{"formula": "Y3Rh2Si2", "sg": "Pbcm", "xc": "DFT-r2SCAN", "Rh–Si nearest-neighbor distance [Å]": 2.45, "Y–Rh nearest-neighbor distance [Å]": 2.85, "Y–Si nearest-neighbor distance [Å]": 2.94}
{"formula": "AgSiBO4", "sg": "I-4", "xc": "DFT-r2SCAN", "B–O nearest-neighbor distance [Å]": 1.47, "Si–O nearest-neighbor distance [Å]": 1.63, "Ag–O nearest-neighbor distance [Å]": 2.38}
{"formula": "Hf8N5", "sg": "P-4m2", "xc": "DFT-r2SCAN", "Hf–N nearest-neighbor distance [Å]": 2.15}
{"formula": "PuCs2O2Br4", "sg": "C2/m", "xc": "r²SCAN+rVV10", "Pu–O nearest-neighbor distance [Å]": 1.74, "Pu–Br nearest-neighbor distance [Å]": 2.82, "Cs–O nearest-neighbor distance [Å]": 3.45}
{"formula": "SrPd4Zn2Al", "sg": "R-3m", "xc": "DFT-r2SCAN", "Pd–Al nearest-neighbor distance [Å]": 2.42, "Pd–Zn nearest-neighbor distance [Å]": 2.55, "Sr–Pd nearest-neighbor distance [Å]": 3.20}
{"formula": "RbEr2Cu3Se5", "sg": "Cmcm", "xc": "DFT-r2SCAN", "Cu–Se nearest-neighbor distance [Å]": 2.39, "Er–Se nearest-neighbor distance [Å]": 2.77, "Rb–Se nearest-neighbor distance [Å]": 3.41}
{"formula": "HfFe3Zn9", "sg": "C2/m", "xc": "DFT-r2SCAN", "Fe–Zn nearest-neighbor distance [Å]": 2.47, "nearest-neighbour spacing d(Zn–Zn) [Å]": 2.49, "Hf–Zn nearest-neighbor distance [Å]": 2.91}
{"formula": "Ag2Cu5Pd2", "sg": "C2/m", "xc": "DFT-r2SCAN", "Pd–Cu nearest-neighbor distance [Å]": 2.55, "nearest-neighbour spacing d(Cu–Cu) [Å]": 2.56, "Cu–Ag nearest-neighbor distance [Å]": 2.58}
{"formula": "Sn2Pd2Sr", "sg": "C2/m", "xc": "DFT-r2SCAN", "Pd–Sn nearest-neighbor distance [Å]": 2.66, "Sr–Pd nearest-neighbor distance [Å]": 3.29}
{"formula": "Sc5BSe4", "sg": "I4/m", "xc": "DFT-r2SCAN", "Sc–B nearest-neighbor distance [Å]": 2.37, "Sc–Se nearest-neighbor distance [Å]": 2.70}
{"formula": "RaCe2FeS5", "sg": "I4/mcm", "xc": "DFT-r2SCAN", "Fe–S nearest-neighbor distance [Å]": 2.29, "Ce–S nearest-neighbor distance [Å]": 2.82, "Ra–S nearest-neighbor distance [Å]": 3.43}
{"formula": "CuPt3Ba2Si4", "sg": "P-4m2", "xc": "DFT-r2SCAN", "Pt–Si nearest-neighbor distance [Å]": 2.49, "Cu–Si nearest-neighbor distance [Å]": 2.50, "Ba–Si nearest-neighbor distance [Å]": 3.35}
{"formula": "Al3ZnAg2", "sg": "P4/mmm", "xc": "DFT-r2SCAN", "Zn–Al nearest-neighbor distance [Å]": 2.81, "Ag–Al nearest-neighbor distance [Å]": 2.83}
{"formula": "Y12Si5S28", "sg": "P1", "xc": "DFT-r2SCAN", "Si–S nearest-neighbor distance [Å]": 2.10, "Y–S nearest-neighbor distance [Å]": 2.66}
{"formula": "NiMnNb", "sg": "Imma", "xc": "DFT-r2SCAN", "Mn–Ni nearest-neighbor distance [Å]": 2.43, "Nb–Ni nearest-neighbor distance [Å]": 2.83}
{"formula": "Au3Pt5", "sg": "Pmmm", "xc": "DFT-r2SCAN", "nearest-neighbour spacing d(Pt–Pt) [Å]": 2.77, "nearest-neighbour spacing d(Au–Au) [Å]": 2.81}